Calculated properties

SiO2-on-Si3N4 structure, Si dangling bond (backed by two N and one O) (charge -1; 0.2 Å into the amorphous Si3N4 from the interface; nearest its centre are Si at 0.0 Å, O at 1.7 Å and N at 1.7 Å) in a stack | PBEsol on HSE06 geometries (remark: atoms' shifts narrowly missed their lab check; one small model of the interface) | O 1s ΔBE due to the defect (initial state, single atom, r = 3.1 Å from the defect centre): -0.38 eV | defect-induced N 1s core-level binding energy shift (initial-state approximation, single atom at 3.2 Å from the defect centre, lower-valued of 2 groups there): -2.14 eV | defect-induced N 1s core-level binding energy shift (initial-state approximation, single atom at 3.2 Å from the defect centre, higher-valued of 2 groups there): -0.60 eV | defect-induced O 1s core-level binding energy shift (initial-state approximation, single atom at 3.2 Å from the defect centre, lower-valued of 2 groups there): -0.69 eV | defect-induced O 1s core-level binding energy shift (initial-state approximation, single atom at 3.2 Å from the defect centre, higher-valued of 2 groups there): -0.57 eV | defect-induced Si 2p core-level binding energy shift (initial-state approximation, single atom at 3.3 Å from the defect centre, lower-valued of 2 groups there): -1.26 eV